Calculated properties

compound; space group; case; functional; result
hexagonal MoSSe; P-6m2, no. 187; -1% (0001) biaxial strain; PBE+D3(BJ); softest optical mode frequency at q = 0 (negative if unstable) 34.77 1/cm
Mg2STe; P3m1; -2.4% biaxial strain in the (11-20) plane; PET-OMAD-S (machine-learned potential); softest optical mode frequency at q = 0 (negative if unstable) 56.75 1/cm
BiRuFe2O6; R3; -; SevenNet-l3i5 (machine-learned potential); softest optical mode frequency at q = 0 (negative if unstable) 98.13 1/cm
wurtzite SnC; P63mc; +0.75% biaxial strain in the (0001) plane; PBE; softest optical mode frequency at q = 0 (negative if unstable) 98.24 1/cm
orthorhombic TiSi2O6; C222, no. 21; pressurized to 4 GPa; PBEsol; softest optical mode frequency at q = 0 (negative if unstable) -107.0 1/cm
trigonal Al2NP; P3m1, no. 156; -; PBEsol; softest optical mode frequency at q = 0 (negative if unstable) 144.7 1/cm
tetragonal Hf3NbS8 (hafnium niobium sulfide); P-4m2, no. 115; -; SevenNet-l3i5 (machine-learned potential); softest optical mode frequency at q = 0 (negative if unstable) -42.14 1/cm
rhombohedral intermetallic PdAu2CdZn4; R-3m, no. 166; -; PET-OMat-S (machine-learned potential); softest optical mode frequency at q = 0 (negative if unstable) 17.82 1/cm
Fe3Co10Pt; P3m1; -; EAM (force field); softest optical mode frequency at q = 0 (negative if unstable) 25.97 1/cm
rhombohedral intermetallic PdAu; R-3m, no. 166; +1.6% (0001) biaxial strain; PET-MAD-S 1.6 (machine-learned potential); softest optical mode frequency at q = 0 (negative if unstable) 99.76 1/cm
orthorhombic SnHf2O6 (tin hafnium oxide); C222, no. 21; -; MACE-MPA-0 (machine-learned potential); softest optical mode frequency at q = 0 (negative if unstable) -42.51 1/cm
hexagonal WMoS2Se2; P-6m2, no. 187; -; PBEsol+D3(BJ)-ATM; softest optical mode frequency at q = 0 (negative if unstable) 36.02 1/cm
monoclinic YInGa4N6 (yttrium indium gallium nitride); Cm, no. 8; -; PET-MAD-S 1.6+D3(BJ) (machine-learned potential); softest optical mode frequency at q = 0 (negative if unstable) 117.5 1/cm
CdBrI; -; sheet, strained +0.8% along both in-plane axes; WC; softest optical mode frequency at q = 0 (negative if unstable) 66.63 1/cm
orthorhombic Ti2SiGe; Pmmm, no. 47; (100)-plane biaxial strain: +2.4%, cell clamped out of plane; PBE; softest optical mode frequency at q = 0 (negative if unstable) 53.08 1/cm
cubic GaSc3N4 (gallium scandium nitride); P-43m, no. 215; -; PBEsol; "softest optical mode frequency at q = 0 (negative if unstable) 201.6 1/cm; direction-averaged optical dielectric constant 6.703; polarization-averaged long-wavelength refractive index 2.589; birefringence n∥ − n⊥ relative to the optic axis 0.000"
tetragonal PbSi2C3; I-4m2, no. 119; -; PET-OMat-S (machine-learned potential); softest optical mode frequency at q = 0 (negative if unstable) 136.9 1/cm
orthorhombic Hf2TiO6 (hafnium titanium oxide); Immm, no. 71; same cell size and shape as Hf2ZrO6; SevenNet-0 (machine-learned potential); softest optical mode frequency at q = 0 (negative if unstable) -148.1 1/cm
trigonal Ag3ClBr2; P-3m1, no. 164; -; r2SCAN; "softest optical mode frequency at q = 0 (negative if unstable) 37.31 1/cm; direction-averaged optical dielectric constant 5.013"
wurtzite SiC; -; +0.75% (0001) biaxial strain; EDIP (force field); softest optical mode frequency at q = 0 (negative if unstable) 301.5 1/cm
hexagonal Ta2Nb3N5 (tantalum niobium nitride); P-6m2, no. 187; (0001)-plane biaxial strain: -2.25%, cell clamped out of plane; PET-OMat-S (machine-learned potential); softest optical mode frequency at q = 0 (negative if unstable) 89.50 1/cm
trigonal InAl3N4 (indium aluminum nitride); P3m1, no. 156; -3.6% axial strain along [0001] at fixed cross-section; PET-OMat-S (machine-learned potential); softest optical mode frequency at q = 0 (negative if unstable) 97.25 1/cm
wurtzite MgTe; P6_3mc, no. 186; +2.4% (0001) biaxial strain; PBEsol; "softest optical mode frequency at q = 0 (negative if unstable) 38.74 1/cm; direction-averaged optical dielectric constant 5.593; polarization-averaged long-wavelength refractive index 2.365; birefringence n∥ − n⊥ relative to the optic axis 0.027"
cubic Na3PSe4; I-43m, no. 217; -; PBE; "softest optical mode frequency at q = 0 (negative if unstable) 62.59 1/cm; birefringence n∥ − n⊥ relative to the optic axis 0.000"